First-principles data

Crystal	Space group	Case	Method	Remark	Result
Pd6Y2Sb3	P31m	Ge_{Sb}, 1 in every 9 substituted	DFT (r2SCAN)	-	substitutional energy -0.30 eV
(0 0 1)-oriented ReTl2Cl2Br4 surface	C2/m	17.7-Å-thick slab	DFT (r2SCAN)	not the ground state	EA 4.67 eV
Ti4Pt3NiGe4	Amm2	neutral Ge vacancy (next to 1 Ni, 3 Pt and 6 Ti), 24-atom cell	hybrid DFT (HSE06)	doubtful	net spin magnetisation per cell 0.250 μ_B; largest local spin magnetic moment μ_spin 0.086 μ_B
CuIr2Ta	P4/mmm	Hf_{Ta}, 1 in every 8 substituted	DFT-PBEsol	-	DOS near EF (about ±0.4 eV) 0.277 states/eV per atom